When a 2D sheet of Hf3S4Se2 (P31m, No. 157) (3 monolayers) is calculated with HSE06+D3 (remark: doubtful), the electron affinity (EA) is 4.87 eV. When WNi2Cu (P4/mmm) is calculated with LDA, the bulk modulus B is 265 GPa. We ran PBEsol on Ge5Si (P31m) and found that its bulk modulus B is 72 GPa. We ran PBEsol on a (010) slab of Ge3SiC (Cm, No. 8) (slab thickness = 3.7 Å) and found that its electron affinity (EA) is 4.30 eV. We ran PBEsol on La4NiPdN4 (Cmmm, No. 65) and found that its formation energy is -1.25 eV per atom. We ran r2SCAN on the point defect W_Si in Heusler Co2FeSi (site fraction 1/8) and found that its D(E) averaged from about 0.4 eV below to about 0.4 eV above E_F is 0.480 states/eV per atom, its spin polarization around the Fermi energy is -17.63 %, its net spin magnetisation per cell is 46.54 μB and its largest atomic spin magnetic moment is 3.079 μB. We ran MS-B86bl on Ag substituting for Cu in Ba2Cu2Cd2S5 (C2/m) (1 in 6) (remark: doubtful: it includes the strain energy of another functional's geometry) and found that its substitution energy E_sub is 0.06 eV. When a (010) slab of K2PdS2 (Cmc2_1, No. 36) (slab thickness = 11.5 Å) is calculated with LDA, the ionization energy is 3.35 eV. When the point defect v_La[0] in CaLa2Pt2 (P4/mbm, No. 127) (calculated in a cell of 30 atoms) is calculated with r²SCAN+SOC, the D(E) averaged from about 0.4 eV below to about 0.4 eV above E_F is 0.697 states/eV per atom. When CdPbAsP (Cc, No. 9) is calculated with PET-OMat-S (machine-learned potential), the formation energy is 0.06 eV per atom. When ULa2O6 (P-3m1) is calculated with HSE06, the unit cell dimension a is 3.921 Å, the c-axis length is 9.689 Å, the D_calc is 7.876 g/cm³, the mean NN distance is 2.217 Å and the closest atom–atom distance is 1.970 Å. When Si3Ge4 (C2/m, No. 12) is calculated with r2SCAN, the D_calc is 4.134 g/cm³, the mean NN distance is 2.391 Å, the unit cell dimension a is 13.04 Å, the lattice parameter b is 3.934 Å, the c-axis length is 11.79 Å and the conventional unit-cell parameter β is 95.78 °.